Calculated properties

With HSE06 on r²SCAN+rVV10 geometries, we obtain for wurtzite-type AlN with boron substituted on 4.17% of the cation sites (fully relaxed, one Al46B2N48 SQS, lowest unconstrained polarization switching pathway found for 48 f.u.) a theoretical band gap (at the transition state) of 5.18 eV.
Calculations on orthorhombic (oIII, Pca2_1) HfO2 with 3.12% of its oxygen sites left vacant without charge compensation (Hf32O62 cell, film with (111) orientation at 0% equibiaxial strain) with HSE06 on r²SCAN+rVV10 geometries (remark: not checked against measurements) yield a theoretical band gap (counting any defect levels) of 2.17 eV.
With HSE06 on r²SCAN+rVV10 geometries, we obtain for polar orthorhombic (Pca21) ZrO2 with Ca on 3.12% of the cation sites and compensating vacancies on 1.56% of the O sites ((111) film at +2% biaxial strain, one quasi-random Zr31CaO63 cell, uniform polarization reversal with the polar and spacer layers swapping roles) a theoretical band gap (at the transition state) of 5.30 eV.
Calculations on TiO2 in its rutile form (epitaxial (001) film with 25% of the coherent strain on MoO2, space group I212121) with DD-PBE0 on r²SCAN+rVV10 geometries (remark: not checked against measurements; its symmetry isn't settled) yield a theoretical band gap of 3.09 eV.
With DFT-HSE06, we obtain for monoclinic (P21/c) ZrO2 with Al on 6.25% and Ga on 6.25% of cation sites and compensating vacancies on 3.12% of O sites (σ = 0, single SQS configuration, Zr28Al2Ga2O62) (remark: not checked against measurements) a theoretical band gap (counting any defect levels) of 5.32 eV.
Calculations on tetragonal (P42/nmc) Hf0.5Zr0.5O2:Cd with Cd at a cation-site fraction of 3.12% and compensating V_O at an O-site fraction of 1.56% (σ = 0, single SQS configuration, Zr16Hf15CdO63) with HSE06 on r²SCAN+rVV10 geometries (remark: not checked against measurements) yield a theoretical band gap (counting any defect levels) of 5.20 eV.
Calculations on monoclinic (P21/c) HfO2 with Dy on 6.25% of the cation sites and compensating vacancies on 1.56% of the O sites (stress-free, one quasi-random Hf30Dy2O63 cell) with HSE06 on r²SCAN+rVV10 geometries (remark: not checked against measurements; 4f levels left out) yield a theoretical band gap (counting any defect levels) of 5.38 eV.
With DFT-PBEsol, we obtain for monoclinic (P21/c) Hf0.5Zr0.5O2 with Y on 12.5% of the cation sites and compensating vacancies on 3.12% of the O sites (clamped to the polar phase's (111) plane at +2% biaxial strain, in its own lowest orientation, one quasi-random Hf14Zr14Y4O62 cell) (remark: not checked against measurements) a theoretical band gap (counting any defect levels) of 3.63 eV.
Calculations on (Ga, H) co-doped anatase TiO2 (2 Ga_Ti + 2 H_i in 8 f.u.) (space group P21, fully optimized lattice, most stable atomic arrangement found) with DFT (LDA) (remark: not checked against measurements) yield a theoretical band gap of 2.15 eV.
With r²SCAN+rVV10, we obtain for tetragonal (P42/nmc) Hf0.5Zr0.5O2 with Gd on 12.5% of the cation sites and compensating vacancies on 3.12% of the O sites (clamped to the polar phase's (111) plane at +2% biaxial strain, in its own lowest orientation, one quasi-random Hf14Zr14Gd4O62 cell) (remark: not checked against measurements; the tetragonal cell is distorted, and is tetragonal only on average; 4f levels left out) a theoretical band gap (counting any defect levels) of 4.45 eV.
Calculations on wurtzite Zn0.67Mg0.33O with Y on 4.17% of the cation sites and compensating vacancies on 2.08% of the cation sites (stress-free, one quasi-random Zn29Mg16Y2O48 cell) with DFT-HSE06 (remark: this method missed its lab check) yield a theoretical band gap (counting any defect levels) of 3.06 eV.
Calculations on h-BN-like ZnO with 4.17% In and 2.08% compensating vacancies on the cation sublattice, constrained to be planar (σ = 0, single SQS configuration, Zn45In2O48) with DFT (LDA) (remark: the same calculation in HSE06 missed its lab check) yield a theoretical band gap (counting any defect levels) of 0.83 eV.
Calculations on polar orthorhombic (Pca21) Hf0.5Zr0.5O2 with Er on 12.5% of the cation sites and compensating vacancies on 3.12% of the O sites (stress-free, one quasi-random Hf14Zr14Er4O62 cell) with DFT-HSE06 (remark: not checked against measurements; 4f levels left out) yield a theoretical band gap (counting any defect levels) of 5.36 eV.
Calculations on monoclinic (P21/c) HfO2 with Nb on 6.25% of the cation sites and N on 3.12% of the anion sites (stress-free, one quasi-random Hf30Nb2O62N2 cell) with HSE06 on r²SCAN+rVV10 geometries (remark: not checked against measurements) yield a theoretical band gap (counting any defect levels) of 4.53 eV.
Calculations on an anatase cell of 8 TiO2 units with 2 In and 1 W occupying Ti positions (space group P1, fully optimized lattice, most stable atomic arrangement found) with DD-PBE0 on r²SCAN+rVV10 geometries (remark: not checked against measurements) yield a theoretical band gap of 3.79 eV.
Calculations on TiO2 in its anatase form ((001) film, 50% of the mismatch with SrRuO3 accommodated elastically, space group I41/amd) with HSE06 on r²SCAN+rVV10 geometries (remark: not checked against measurements) yield a theoretical band gap of 3.52 eV.